Q: What does DFT (PBE) give for MgCdZn6O8 (No. 44)?
A: The mean nearest-neighbour (NN) distance of cadmium for a coordination number of 4 is 2.190 Å.

Q: What does DFT (PBE) give for LiMgPdHg (No. 216)?
A: The unit cell dimension a is 6.520 Å.

Task: estimate the DFT (PBE) result for a (100) slab of titanium dioxide(B) (11.7 Å thin film).
Answer: ionization potential (IP) 7.5 eV
Experiment gives TiO2 (phase not stated) an ionisation energy of 7.3 eV.

Q: What does PBE0@PBE give for a (110) film of KCl (about 11 Å thick, with Na for the outermost K)?
A: The calculated band-gap energy is 6.0 eV.

Task: estimate the DFT (PBEsol) result for a neutral Mg vacancy in CaMgSi (Pnma) (24-atom cell).
Answer: average outward displacement of the defect's nearest neighbors 0.052 Å and largest displacement of a host atom 0.227 Å

Q: What does DFT (PBEsol) give for the (11-20) surface of ZrNbN2 (P-6m2) (4.6 Å film)?
A: The work function Φ is 3.7 eV.

Q: What does DFT (PBEsol) give for a (001) slab of orthorhombic molybdenum digermanide (17.1 Å thin film)?
A: The surface formation energy is 2.4 J m⁻².

Task: estimate the AM05 result for a neutral Ge-on-Mg antisite (site 2 of 2) in Mg2TiGeO6 (R3) (40-atom cell).
Answer: calculated largest eigenvalue gap in the neighborhood of the Fermi level 1.885 eV and calculated energy gap between occupied and unoccupied states 1.310 eV